Computed values

## germanium dibromide (space group Pmn2$_1$, no. 31)
AFQMC on cohesion (with the RPA's size correction) results
cohesive energy from auxiliary-field quantum Monte Carlo: 2.84 eV/atom
fraction of the cohesive energy due to electron correlation: 51 %

## NaCl-type silver iodide
AFQMC on cohesion (with the RPA's size correction) results
cohesive energy from auxiliary-field quantum Monte Carlo: 2.46 eV/atom
fraction of the cohesive energy due to electron correlation: 51 %
experiment: AgI (phase not stated): cohesive energy = 108.3 kcal/mol

## calcium cyanamide (space group R$\bar{3}$m, no. 166)
AFQMC on cohesion (with the RPA's size correction) results
cohesive energy from auxiliary-field quantum Monte Carlo: 5.71 eV/atom
fraction of the cohesive energy due to electron correlation: 36 %

## rock-salt CsF (space group Fm-3m)
AFQMC on cohesion (with the RPA's size correction) results
cohesive energy from auxiliary-field quantum Monte Carlo: 3.72 eV/atom
fraction of the cohesive energy due to electron correlation: 34 %
experiment: cohesive energy = 164.5 kcal/mol

## Ca1 Li1 N1 (space group P4$_2$/mmc, no. 131)
AFQMC on cohesion (with the RPA's size correction) results
cohesive energy from auxiliary-field quantum Monte Carlo: 3.48 eV/atom
fraction of the cohesive energy due to electron correlation: 49 %

## Be1 N1 Na1 (space group Pnma, no. 62)
AFQMC on cohesion (with the RPA's size correction) results
cohesive energy from auxiliary-field quantum Monte Carlo: 3.88 eV/atom
fraction of the cohesive energy due to electron correlation: 37 %

## calcium magnesium nitride (space group P$\bar{3}$m1, no. 164)
AFQMC on cohesion (with the RPA's size correction) results
cohesive energy from auxiliary-field quantum Monte Carlo: 3.89 eV/atom
fraction of the cohesive energy due to electron correlation: 45 %

## BeTe (space group F-43m)
AFQMC on cohesion (with the RPA's size correction) results
cohesive energy from auxiliary-field quantum Monte Carlo: 3.50 eV/atom
fraction of the cohesive energy due to electron correlation: 34 %
experiment: cohesive energy = 661 kJ/mol (heats of formation)

## aluminum metaborate (space group C2, no. 5)
AFQMC on cohesion (with the RPA's size correction) results
cohesive energy from auxiliary-field quantum Monte Carlo: 6.55 eV/atom
fraction of the cohesive energy due to electron correlation: 27 %

## orthorhombic lithium magnesium nitride
AFQMC on cohesion (with the RPA's size correction) results
cohesive energy from auxiliary-field quantum Monte Carlo: 3.48 eV/atom
fraction of the cohesive energy due to electron correlation: 45 %

## Ba2Ca(BO3)2 (space group C2/m)
AFQMC on cohesion (with the RPA's size correction) results
cohesive energy from auxiliary-field quantum Monte Carlo: 6.26 eV/atom
fraction of the cohesive energy due to electron correlation: 29 %

## sinoite (disilicon dinitride oxide)
AFQMC on cohesion (with the RPA's size correction) results
cohesive energy from auxiliary-field quantum Monte Carlo: 6.23 eV/atom
fraction of the cohesive energy due to electron correlation: 34 %